Relaxed structures from a DFT study of the gas-phase protolysis Mo((CH3)3CN)2Cl2 + N2H4 → Mo((CH3)3CN)2(NH2NH)Cl + HCl

They can include metastable forms and fragments. Learned potentials proposed many of the starting structures.

A free molecule (8 C, 1 Cl, 21 H, 1 Mo and 4 N atoms, singlet), relaxed in ωB97X-D3(BJ):
35
pbc="F F F"
Mo -1.148 0.956 -0.628
C -0.819 -1.751 1.646
H 0.036 -1.062 1.703
H -1.653 -1.309 2.212
H -0.538 -2.706 2.118
C -1.226 -1.971 0.184
C -0.052 -2.535 -0.627
H 0.261 -3.514 -0.229
H -0.341 -2.666 -1.682
H 0.804 -1.846 -0.584
C -2.439 -2.907 0.1
H -2.747 -3.046 -0.947
H -2.198 -3.894 0.527
H -3.289 -2.483 0.656
N -1.611 -0.69 -0.39
C 1.568 1.949 1.966
H 0.872 2.798 2.037
H 1.157 1.12 2.562
H 2.539 2.246 2.395
C 1.74 1.524 0.5
C 2.3 2.682 -0.337
H 3.305 2.968 0.015
H 2.369 2.39 -1.397
H 1.639 3.559 -0.265
C 2.651 0.294 0.394
H 2.252 -0.539 0.991
H 2.732 -0.036 -0.654
H 3.662 0.533 0.762
N 0.43 1.191 -0.002
Cl -2.457 2.354 0.722
N -0.979 1.284 -2.596
H -0.762 0.587 -3.297
N -2.376 1.447 -2.418
H -2.709 2.368 -2.671
H -2.971 0.704 -2.767

The reactants' complex (8 C, 2 Cl, 22 H, 1 Mo and 4 N atoms, singlet), relaxed in ωB97X-D3(BJ):
37
pbc="F F F"
Mo -0.615 -1.096 -0.583
C -2.172 2.696 -1.089
H -2.057 3.768 -0.861
H -3.167 2.374 -0.747
H -2.118 2.565 -2.181
C -1.074 1.879 -0.395
C -1.176 2.018 1.128
H -2.16 1.674 1.482
H -0.403 1.409 1.619
H -1.042 3.07 1.427
C 0.311 2.304 -0.896
H 0.391 2.149 -1.983
H 0.488 3.368 -0.676
H 1.093 1.706 -0.407
N -1.293 0.478 -0.738
C 3.201 -0.75 -0.07
H 4.195 -0.86 0.392
H 3.105 0.275 -0.457
H 3.121 -1.445 -0.918
C 2.108 -1.043 0.968
C 2.235 -2.474 1.508
H 2.213 -3.197 0.679
H 1.401 -2.702 2.189
H 3.184 -2.596 2.056
C 2.145 -0.025 2.115
H 3.097 -0.104 2.662
H 1.321 -0.211 2.82
H 2.051 1.002 1.729
N 0.841 -0.936 0.287
Cl 0.431 -1.64 -2.631
Cl -1.777 -2.241 1.131
N -3.671 -1.69 -1.434
H -3.62 -0.673 -1.399
H -3.77 -1.959 -0.456
N -2.324 -2.097 -1.781
H -2.304 -3.113 -1.727
H -2.187 -1.882 -2.765

The reactants' complex (8 C, 2 Cl, 22 H, 1 Mo and 4 N atoms, singlet), relaxed in ωB97X-D3(BJ):
37
pbc="F F F"
Mo -0.916 0.813 -0.884
C -1.417 -1.274 1.974
H -2.382 -0.776 2.151
H -1.298 -2.088 2.707
H -0.618 -0.537 2.128
C -1.363 -1.825 0.542
C -2.474 -2.863 0.327
H -3.46 -2.405 0.5
H -2.45 -3.248 -0.705
H -2.357 -3.714 1.018
C 0.01 -2.446 0.254
H 0.051 -2.841 -0.775
H 0.21 -3.281 0.944
H 0.803 -1.693 0.372
N -1.574 -0.719 -0.378
C 1.926 0.839 2.001
H 2.008 -0.249 1.856
H 1.101 1.037 2.702
H 2.861 1.199 2.459
C 1.684 1.558 0.669
C 2.813 1.268 -0.33
H 3.772 1.644 0.061
H 2.599 1.765 -1.288
H 2.908 0.184 -0.502
C 1.52 3.069 0.882
H 0.672 3.268 1.554
H 1.32 3.565 -0.079
H 2.435 3.491 1.329
N 0.456 1.084 0.073
Cl -0.09 2.666 -2.574
Cl -2.494 2.295 -0.044
N -0.388 -0.121 -2.784
H 0.263 0.431 -3.339
H -0.303 -1.122 -2.911
N -1.734 0.341 -3.006
H -1.733 1.108 -3.671
H -2.361 -0.42 -3.234
